Computed values

With PBEsol, we obtain for a (100) slab of Al₂GaN₃ in C2/m (film 18.5 angstroms in thickness) a surface energy per unit area of 1.28 J/m^2.
With BLYP, we obtain for Re₃Ti₅ in Pmm2 (remark: doubtful: it includes the strain energy of another functional's geometry) an E_form of -0.24 eV/atom.
With HSE06+D3(BJ), we obtain for AgNCO in P2₁/m a median ħω of optical transitions of 6.679 eV.
With r2SCAN, we obtain for Hf2Ir2CoNiAl2 in P-4m2 an E_form of -0.86 eV/atom.
With vdW-DF3-opt1, we obtain for the (11-20) surface of CoCuIn3 in P3m1 (4.4 Å film) (remark: doubtful: it includes the strain energy of another functional's geometry) a surface energy per unit area of 1.02 J/m^2.
Calculations on substitutional Pt on the Al site (Pt_Al) in w-AlN (sublattice concentration 1/36) with PBEsol yield a ΔE_sub of 7.56 eV.
Calculations on substitutional As on the O site (As_O) (site 8 of 9) in Magnéli phase Ti₅O₉ (sublattice concentration 1/18) with r2SCAN (remark: doubtful) yield a spin polarization near the Fermi level of 33.97 % and a total spin moment per cell of 0.995 μB.
Calculations on Al substituting for Zn (site 1 of 3) in Ca2PdZn4Si3 in P-4m2 (1 in 12) with PBEsol (remark: doubtful: it relaxed to a cell whose proportions differ from the given one's by over 8%) yield a DOS within ~0.4 eV of EF of 0.298 states/eV per atom.
With PBEsol, we obtain for a neutral Ru vacancy (11-fold site) in ZrRu6P4 in P-6m2 (33-atom cell, from the pure elements) a defect formation energy of 1.75 eV.
Calculations on a (010) slab of NbAgCs₂S₄ in Fddd (film 14.1 angstroms in thickness) with r2SCAN yield a calculated band gap of 2.02 eV.
Calculations on substitutional Au on the Pd site (Au_Pd) (next to 4 Hf and 8 Pd) in Pd₆HfSc in P4/mmm (sublattice concentration 1/24) with r2SCAN (remark: doubtful) yield a ΔE_sub of 0.25 eV.
Calculations on Al₄Cu₃AgLa₂ in P-4m2 with HSE06 yield a DOS within ~0.4 eV of EF of 0.514 states/eV per atom.
With HSE06, we obtain for substitutional Cu on the Mg site (Cu_Mg) in ZnMgSiO₄ in Pmc2₁ (sublattice concentration 1/4) (remark: doubtful) a calculated width of the largest electronic gap close to EF of 3.606 eV.
With HSE06, we obtain for a (110) slab of IrBa₂O₆ in Fm-3m (film 5.7 angstroms in thickness) (remark: doubtful: it includes the strain energy of another functional's geometry) a surface energy per unit area of 0.29 J/m^2.
Calculations on a (11-20) slab of TiNb₃C₂Ge₂ in P3m1 (film 6.3 angstroms in thickness) with r2SCAN+SOC yield a DOS within ~0.2 eV of EF of 0.434 states/eV per atom.
With PBEsol, we obtain for a (100) slab of IrTi₄Zr in C2/m (film 16.1 angstroms in thickness) an E_vac − EF of 3.54 eV.